Calculated properties

With DFT (LDA), we obtain for Ga7P2As5 [R3m] a hole mass (harmonic mean over directions) of 0.087 m_e.

Calculations on PbZrSr2O6 [P4/mmm] with DFT (PBEsol) (remark: doubtful) yield a hole mass (harmonic mean over directions) of 1.341 m_e.

Calculations on NbTaLi2O6 [R3] with DFT (LDA) yield a hole mass (harmonic mean over directions) of 2.513 m_e.

Calculations on Sb2SSeI2 [Pmn21] (+2.4% axial strain in the [010] direction) with PBE+D4 (remark: doubtful) yield a hole mass (harmonic mean over directions) of 1.710 m_e.